First-principles data

* CaSeO$_{4}$ [Cmce, No. 64], point defect $\mathrm{N_{O}}$ (site 1 of 3), sublattice concentration 1/16: optB88-vdW net spin moment of the cell 1 μB, largest spin moment on one atom 0.741 μB
* K$_{2}$TiWN$_{4}$ [I$\bar{4}$, No. 82], point defect $\mathrm{Vac_{Ti}}^{0}$, 40-atom simulation cell: r2SCAN+D3(BJ)-ATM net spin moment of the cell 4 μB, largest spin moment on one atom 0.526 μB
* Ga3Al3P4As2 [Pm], Sn substituting for As (next to 1 Al and 3 Ga), 1 in 4: TASK (remark: doubtful) net spin moment of the cell 0.106 μB, largest spin moment on one atom 0.032 μB
* rhombohedral LaGaO3 [R-3c], Ti substituting for Ga, 12.5% Ti: r2SCAN meta-GGA net spin moment of the cell 1 μB, largest spin moment on one atom 0.675 μB
* In$_{4}$P$_{2}$AsSb [P3m1, No. 156], point defect $\mathrm{Vac_{In}}^{0}$ (next to 3 P and 1 Sb), 32-atom simulation cell: r2SCAN+rVV10 (remark: doubtful: the moment doesn't fit the electron count, so bands are partly filled on this k-mesh) net spin moment of the cell 1.172 μB, largest spin moment on one atom 0.225 μB
* Ge$_{7}$Si [Pm, No. 6], point defect $\mathrm{Ge_{i}}^{0}$, 64-atom simulation cell: SOGGA (remark: doubtful: the moment doesn't fit the electron count, so bands are partly filled on this k-mesh) net spin moment of the cell 0.513 μB, largest spin moment on one atom 0.066 μB
* Lu2ScAlO6 [R3], Zr substituting for Sc, 1 in 4: DFT (PBEsol) net spin moment of the cell 1 μB, largest spin moment on one atom 0.146 μB
* ZnN6 [C2], Bi substituting for Zn, 1 in 6: DFT (PBEsol) net spin moment of the cell 1 μB, largest spin moment on one atom 0.213 μB
* Cs2LaBiSe4 [P2/m], Ge substituting for Bi, 1 in 4: r2SCAN+rVV10 net spin moment of the cell 1 μB, largest spin moment on one atom 0.159 μB
* KNaTl$_{2}$O$_{2}$ [Cm, No. 8], point defect $\mathrm{Zn_{Tl}}$ (site 1 of 2), sublattice concentration 1/12: WC (remark: doubtful) net spin moment of the cell 0.001 μB, largest spin moment on one atom 0.000 μB
* Mg$_{2}$BrI$_{3}$ [Pm, No. 6], point defect $\mathrm{Vac_{I}}^{0}$ (site 1 of 3), 24-atom simulation cell: r2SCAN+D3(BJ) net spin moment of the cell 1 μB, largest spin moment on one atom 0.067 μB
* Mn$_{8}$N [Fm$\bar{3}$m, No. 225], point defect $\mathrm{P_{N}}$, sublattice concentration 1/4: HSE06 hybrid DFT net spin moment of the cell 118.2 μB, largest spin moment on one atom 4.024 μB
* wurtzite ZnSe [P63mc], Fe substituting for Zn, 5.56% Fe: DFT (PBEsol) net spin moment of the cell 4 μB, largest spin moment on one atom 3.190 μB
* Ba$_{2}$FeGe$_{2}$O$_{7}$ [P$\bar{4}$2$_{1}$m, No. 113], point defect $\mathrm{Vac_{Fe}}^{0}$, 48-atom simulation cell: DFT (PBEsol) net spin moment of the cell 14 μB, largest spin moment on one atom 3.607 μB
* Sr$_{4}$RuGaO$_{8}$ [Cmmm, No. 65], point defect $\mathrm{Sr_{i}}^{0}$, 28-atom simulation cell: rMS-RPBEl (remark: not the ground state) net spin moment of the cell 4 μB, largest spin moment on one atom 1.426 μB
* Cs$_{3}$CdBr$_{5}$ [I4/mcm, No. 140], point defect $\mathrm{Vac_{Cs}}^{0}$ (11-fold site), 36-atom simulation cell: DFT (PBEsol) net spin moment of the cell 1 μB, largest spin moment on one atom 0.249 μB